Simulation summary

gaseous PF4 (name: phosphorus tetrafluoride) was studied in binary-encounter-Bethe (BEB) theory on G0W0 levels//ωB97X-D3(BJ) (remark: this method missed its lab check), where its peak electron-impact TICS equals 7.07 Å².

Within rev-vdW-DF2 + harmonic transition-state theory, migration of atomic hydrogen out toward the stepped (101̄5) face of ruthenium (adsorbed H at 9.9 nm⁻² (10/cell), least-bound atom only, rest left on the surface, outward from its best site 2.15–4.3 Å into the slab to its best site in the top 2.15 Å, tunnelling omitted) (remark: not checked against measurements) is found to have a decadic logarithm of the 200 °C rate coefficient in s⁻¹ of 4.9, a decadic logarithm of the 300 °C rate coefficient in s⁻¹ of 6.3 and a decadic logarithm of the 400 °C rate coefficient in s⁻¹ of 7.3.

H interstitial near the interface of SiO₂ and Si₀.₇₅Ge₀.₂₅(110) strained to Si (within amorphous SiO₂, 0.4 Å off interface 1, attached to 1 Si in charge state q = +1, to 1 Si in charge state q = -1) was studied in r2SCAN (remark: one site in one model; shallow levels aren't counted; its rebonding leaves an atom further out short of a bond), where its charge state with minimum formation energy at the Si₀.₇₅Ge₀.₂₅ VBM equals 1 e and its equilibrium charge state with EF at the conduction band edge of Si₀.₇₅Ge₀.₂₅ equals -1 e.

Within LAK + Landauer transport, Cu substituting for Ni at the (111) twin boundary in MnP-type NiSi (2.63 solute atoms per nm²) (remark: the same calculation in r2SCAN missed its lab check on pure metals' clean boundaries; may not be converged) is found to have an excess specific resistance relative to the clean boundary of -0.11 fΩ m², a resistance–area product (RA) of 1.52 fΩ m², an average reflection probability R of 48.0 % and an area-normalized Landauer conductance of 0.3157 ×10¹⁵ S/m².

An H atom (neighbours Zn at 1.57 Å (which has 4 O), In at 1.98 Å (5 O); nearest O at 2.42 and 2.63 Å) at interstitial H (charge -1; as H on metal; nearest metals Zn at 1.6 Å, In at 2.0 Å, In at 2.7 Å, Ga at 3.1 Å and In at 3.4 Å) in amorphous In-Ga-Zn oxide (In:Ga:Zn = 3:1:1) was studied in LAK on r2SCAN geometries (remark: such values missed their lab check, which had only other elements; a learned potential made the glass; usually not the lowest form at this charge), where its C_Q (e²qQ/h) of ²H equals 0.071 MHz and its EFG tensor asymmetry equals 0.43.

Within r2SCAN, a Mg–Ga defect pair (Mg_Ga–Ga_As) in zinc-blende gallium monoarsenide in F4̄3m (charge -1, atom: Mg with 3 As at 2.52 to 2.53 Å and 1 Ga at 2.93 Å, part of the defect) is found to have a ground-state Bader charge of Mg of 1.50 e.

Within LAK on r2SCAN geometries, a Zn atom (bonded to 4 O; 3.82 Å from the defect) at interstitial H (charge +1; as a hydroxyl; nearest metals Ga at 2.2 Å, Zn at 2.3 Å, Zn at 2.3 Å, Zn at 2.7 Å and Zn at 2.8 Å) in amorphous In-Ga-Zn oxide (In:Ga:Zn = 1:3:6) (remark: such values missed their lab check; a learned potential made the glass; includes a lasting rearrangement of the glass) is found to have a ⁶⁷Zn quadrupolar coupling constant C_Q of -21.3 MHz.

the gas-phase dissociation CrO2(OEt)2 → CrO2(OEt) + OEt was studied in r2SCAN-D4//ωB97X-D3(BJ) (remark: not checked against measurements; the double hybrid and the other functionals disagree; a structure keeps a stray imaginary mode), where its bond cleavage energy at 0 K equals 3.32 eV.

Within r2SCAN on HSE06 geometries, C on Al's site next to Ge on Al's site in α-Al2O3 in R-3c (charge -1, spin 1/2, about C3 symmetry, nucleus: Al with 6 O at 1.84 to 1.98 Å, 3.1 Å from the atom with the most spin, mean of 3 alike) (remark: this charge is never the stable one) is found to have an e²qQ/h of ²⁷Al of 3.82 MHz and a spin density integrated over the atom's Voronoi cell of 0.002 electrons.

Within RPBE on r2SCAN geometries, vacancy-mediated Cu diffusion in TiSi (titanium monosilicide) in Pnma (substituting for Si, with an Si vacancy partner, cell setting b < c < a) (remark: not checked against measurements; an upper bound; activation energies built on it missed their lab check) is found to have a diffusion barrier along [010] of 2.73 eV and an Em (3D), upper bound of 2.74 eV.

Cl on C's site in 4H-SiC in P63mc (4H polytype, hexagonal (h) C site, neutral, 1 unpaired electron, 1e20 defects/cm³, 300 K, relaxation-time approximation) was studied in r2SCAN + T-matrix and Boltzmann transport (remark: this method missed its lab check; leaves out scattering by the defect's spin or reorientation), where its frequency below which phonons carry 50% of the heat equals 2.7 THz and its phonon MFP at 50% thermal conductivity accumulation equals 1600 nm.

the reaction AlH2(hfac)* → AlH(hfac)* + H* on Cu(111) (hfac: hexafluoroacetylacetonate) was studied in harmonic transition-state theory on RPBE//rev-vdW-DF2 (remark: a bond is so stretched that an adsorbate may be little more than its pieces; the saddle is mainly another motion than the bond's breaking), where its log10 of the forward rate constant in s⁻¹ at 200 °C equals 13.0, its log10 of the forward rate constant in s⁻¹ at 300 °C equals 13.1 and its log10 of the forward rate constant in s⁻¹ at 400 °C equals 13.1.

Within LAK + defect scattering theory, a vacancy–O defect pair (Va_Al–Oᵢ) in Al₅W in P6₃22 (vacancy on the 2b Al site, in a hole beside the vacant site) (remark: not checked against measurements; only the initial slope, as a whole at.% may add far less) is found to have an orientationally averaged specific residual resistivity (dilute limit) of 27.9 μΩ cm per at.%.

Within HSE06//r2SCAN+rVV10, O/diamond(100), coverage 7.9 O nm⁻², adsorbed on the clean 2×1 reconstruction with symmetric dimers (1.01 nm² surface cell) (remark: a rebuilt layer, which a real surface needn't reach; r2SCAN+rVV10 missed its lab check on level shifts; r2SCAN+rVV10's magnetism here may be an artefact) is found to have an E_VBM − E_vac for the upper half of the slab of -8.83 eV and a lowest unoccupied state in the upper half of the slab, referenced to the vacuum level of -5.41 eV.

a single cobalt adatom on Mo(110) whose surface layer is a quarter Ta was studied in transition-state theory on r2SCAN+rVV10 (remark: not checked against measurements; functionals disagree on its spin; the added element's arrangement is assumed), where its adatom hop rate per path along the easy diffusion direction at 25 °C equals 930 s⁻¹, its adatom hop rate per path along the easy diffusion direction at 100 °C equals 72000 s⁻¹, its adatom hop rate per path along the easy diffusion direction at 250 °C equals 1e+07 s⁻¹ and its adatom hop rate per path along the easy diffusion direction at 400 °C equals 1.6e+08 s⁻¹.

The etch step XeF2(g) → 2 F (each on 1 Ta) + Xe (on 1 Ta) (XeF2 breaking its Xe-F bond) on bare TaC(100) (1.29 nm² cell) was studied in rev-vdW-DF2//r2SCAN+rVV10 (remark: not checked against measurements), where its reaction energy from the separated reactants to the product equals -7.31 eV.

Within r2SCAN, the (111) face of InP (indium monophosphide) in F4̄3m (20.5 Å slab with stepped termination, surface cell a = 8.35 Å, b = 8.35 Å, γ = 60°, one of its two surfaces, P site at depth 1.04 Å from the outermost atom) (remark: may depend on the slab's thickness) is found to have a Bader charge of -0.82 e and a d_min(P-In) of 2.521 Å.

A free-standing 3.01 nm thick (11-20) film of Os in P63/mmc (22 atomic layers, 300 K, current along [1-100]) was studied in PBEsol on rescaled r2SCAN geometries (remark: not checked against measurements; functionals differ widely on its moments), where its width-normalized ballistic conductance at ΔEF = -0.2 eV equals 24.9 G₀/nm, its width-normalized ballistic conductance at ΔEF = -0.1 eV equals 25.8 G₀/nm, its width-normalized ballistic conductance at ΔEF = +0.1 eV equals 26.4 G₀/nm and its width-normalized ballistic conductance at ΔEF = +0.2 eV equals 26.5 G₀/nm.

The reaction Si-O + H2 → Si-H + H-O of one molecule with one Si-O bond in non-crystalline MgSiO₃ (reaction at Si in 4-fold O coordination, cleaving a representative 1.63 Å bond to O that is linked to 1 Si and 2 Mg at 117° and 125° to the cleaved bond) was studied in r2SCAN+rVV10 (remark: a learned potential made the glass; the highest of 3 saddles; a higher saddle may lie on the way), where its computed Eg(Γ) at the transition state equals 3.71 eV.

the gas-phase ion-pair formation e⁻ + V(NtBu)F3 → VF3⁻ + NtBu⁺ (rearranged) + e⁻ was studied in r2SCAN-D4//ωB97X-D3(BJ) (remark: not checked against measurements), where its thermodynamic threshold energy at 0 K equals 8.57 eV.

The reaction Si-O + H2 → Si-H + H-O of one molecule with one Si-O bond in non-crystalline Si₄O₅N₂ (for a single 1.69 Å bond selected for its low transition-state energy, attacked Si coordinated by 3 N and 1 O, leaving O by 2 Si, Si–O–Si angle 94°) was studied in PBE0-D3(BJ) on r2SCAN+rVV10 geometries (remark: not checked against measurements; a learned potential made the glass), where its relative energy ΔE of the reactant complex (free gas + empty glass = 0) equals -0.10 eV.

Within r2SCAN, β-Ga2O3 (C2/m) with Bi on 8.33% of the Ga sites (3.2×10²¹ cm⁻³) (periodic array of neutral dopants, site beside 6 O, at the undoped r2SCAN lattice, no spin-orbit coupling) (remark: not checked against measurements) is found to have a dopant-induced VB edge shift (host-core reference) of -0.045 eV, a Bloch spectral weight of the VB edge of 80 % and an atom-projected weight of Bi at the valence band edge EV of 0.4 %.

Within r2SCAN+rVV10, the antipolar Pbca phase of Hf₀.₅Zr₀.₅O₂ with Ba substituted on 6.25% of the cation sites and 3.12% of the O sites vacant for charge compensation (coherent with the (111) plane of the polar phase at -2% biaxial strain, in its own most stable orientation, one SQS supercell (Hf₁₅Zr₁₅Ba₂O₆₂)) is found to have a cell volume divided by the number of cation sites of 33.37 Å3 and an average in-plane stress (positive = tensile, negative = compressive) of -5.9 GPa.

Within r2SCAN with semicore states, an O atom (bonded to 1 In and 3 Ga at 1.92 to 2.20 Å) in amorphous 1:4:1 indium-gallium-zinc oxide (defect-free quenched configuration #7) (remark: such values missed their lab check; a learned potential made the glass) is found to have a nuclear quadrupole coupling constant C_Q of ¹⁷O of 2.49 MHz.